DFT results

Task: estimate the r2SCAN+rVV10//rev-vdW-DF2 result for CHCHC* → CHC* + CH* on Mo(321) (remark: not checked against measurements).
Answer: ΔE of reaction with adsorbates at infinite separation -0.42 eV

Task: estimate the r2SCAN+rVV10 result for the reaction [C5H9O2]* + Hf(NMe2)4 → NMe2* + [C5H9O2]Hf(NMe2)3 (Hf(NMe2)4 = tetrakis(dimethylamido)hafnium) at a full inhibitor layer of pivalic acid (bound by tBuCOOH + OH* → C5H9O2* + H2O; 2.8 per nm²), less one molecule per cell, on amorphous SiO$_{2}$ with 4.1 OH/nm² (1.45 nm² of surface per supercell) (remark: not checked against measurements; one patch of a glass that a learned potential made; the slab has a lower form).
Answer: energy of the adsorbed products relative to the separated reactants -1.51 eV

Q: What does optB88-vdW//r2SCAN+rVV10 give for the reaction HfCpCl3 → Hf(C5H5)Cl2* + Cl* (HfCpCl3 = trichloro(cyclopentadienyl)hafnium) at a full inhibitor layer of aniline (bound by aniline → C6H6N* + ½ H2; 1.9 per nm²), less one molecule per cell, on bare Ru(0001) (1.57 nm² cell) (remark: not checked against measurements)?
A: The energy of the adsorbed products relative to the separated reactants is -2.56 eV.

Task: estimate the optB88-vdW//rev-vdW-DF2 result for the reaction Ir(hfac)(CO)* → Ir(hfac)* + CO* on Ir(111) (hfac: hexafluoroacetylacetonate) (remark: this method puts whole depositions too far uphill).
Answer: ΔE of reaction with adsorbates at infinite separation -0.07 eV